r2SCAN molecular dynamics predicts that the recoil ejection of HfS from the surface of rearranged form of bare monoclinic HfO2(001), then modified (O replaced by S: 0.9 per nm²) (kick along the outward normal to the group HfS as a whole with ligands that it shared with its neighbours, which has 5 Hf-O and 2 S-Hf bonds to the surface and whose Hf lies 0.88 Å below the highest atom, 1.06 nm² cell at 0 K, one trajectory after a recoil of 21.61 eV, the departing fragment being the kicked atoms with any ligands that hung on them, less any that have broken away) has a rise of the departing fragment at 13.28 fs of 0.58 Å, a rise of the departing fragment at 24.08 fs of 1.02 Å, a rise of the departing fragment at 37.79 fs of 1.53 Å, a rise of the departing fragment at 52.39 fs of 2.03 Å, a rise of the departing fragment at 68.07 fs of 2.51 Å and a rise of the departing fragment at 88.67 fs of 3.02 Å. HSE06 on r2SCAN geometries gives an O atom (bonded to 2 In and 1 Ga; 2.59 Å from the defect) at an O vacancy with one H 3.0 Å away (charge -1; as H on metal; the missing O was bonded to 3 Ga; the metals nearest to the vacant site are Ga at 1.4 Å, Ga at 1.7 Å, Ga at 2.2 Å, Ga at 3.5 Å and Ga at 3.5 Å) in a-In-Ga-O (cation ratio In:Ga = 1:5) (remark: such values missed their lab check; a learned potential made the glass; metals trap two of the electrons, and in HSE06 such forms are almost never as stable as charge +1; includes a lasting rearrangement of the glass) a ¹⁷O quadrupolar coupling constant C_Q of 6.27 MHz. r2SCAN+rVV10 gives the etch step (*Si)(*SiH)2SiH + Br2(g) → (*Si)(*SiH)2SiBr + HBr(g) (Br2 replacing H) on H-terminated Si(110) (one H per surface Si atom) (simulation cell of 1.25 nm²) a dipole moment change Δμz per cell (z pointing out of the surface, after minus before the step, any volatile product removed) of -0.12 e Å. G0W0@ωB97X-D3(BJ)//ωB97X-D3(BJ) gives gaseous ZnCl(acac) (name: (acetylacetonato)chlorozinc) (remark: not checked against measurements) a binding energy of occupied level 2, counted from the highest, with levels of like energy grouped of 10.3 eV, a binding energy of occupied level 3, counted from the highest, with levels of like energy grouped of 10.9 eV, a binding energy of occupied level 4, counted from the highest, with levels of like energy grouped of 10.9 eV, a binding energy of occupied level 5, counted from the highest, with levels of like energy grouped of 11.9 eV, a binding energy of occupied level 6, counted from the highest, with levels of like energy grouped of 12.2 eV and a binding energy of occupied level 7, counted from the highest, with levels of like energy grouped of 12.9 eV. DD-PBE0 on HSE06 geometries predicts that substitutional Ti on the Mg site (TiMg) in MgO [No. 225] (charge 0, spin 1, about C2h symmetry, nucleus: Ti with 6 O at 2.14 to 2.19 Å, part of the defect and with the most spin) (remark: not checked against measurements) has a ⁴⁷Ti quadrupolar coupling constant of -37.5 MHz. rev-vdW-DF2 predicts that a single zinc adatom supported on monolayer PtS2 in the 1T phase (remark: the same calculation in r2SCAN+rVV10 missed its lab check on metal adatoms) has an energy of adsorption from the free atom (negative for stable adsorption) of -0.198 eV. r2SCAN ΔSCF predicts that an In atom (with a share of the trapped electrons; neighbours O at 2.17, 2.25, 2.30, 2.32 and 2.45 Å; nearest metal Zn at 2.79 Å; 3.53 Å from the defect) at interstitial H (charge -1; as a hydroxyl; nearest metals Zn at 2.4 Å, In at 2.6 Å, In at 2.6 Å, In at 2.7 Å and In at 2.9 Å) in a-In-Zn-O (cation ratio In:Zn = 5:1) (remark: not checked against measurements; a learned potential made the glass; metals trap two of the electrons, and in HSE06 such forms are almost never as stable as charge +1; includes a lasting rearrangement of the glass; without the cell's charged background, about 0.2 eV higher per unit of positive charge) has an indium 3d core-level binding energy minus its mean value in the film without defects of -0.18 eV. r2SCAN ΔSCF on r2SCAN+rVV10 geometries gives a Cl atom (bonded to Al, and to 2 Mo of the surface) of intact adsorbed AlMeCl2 on clean Mo(110) surface (areal coverage of 0.89 per square nanometer) (remark: not checked against measurements; at best metastable, as a reacted form is lower) a core-level Cl 2p3/2 binding-energy shift (relative to Cl bonded to Al in gaseous AlMeCl2, after adding the adsorbate-free surface's work function) of -1.93 eV, an initial-state part of the Cl 2p3/2 shift (relative to Cl bonded to Al in gaseous AlMeCl2, after adding the adsorbate-free surface's work function) of 1.25 eV and a final-state (screening) part of the Cl 2p3/2 shift (relative to Cl bonded to Al in gaseous AlMeCl2, after adding the adsorbate-free surface's work function) of -3.18 eV.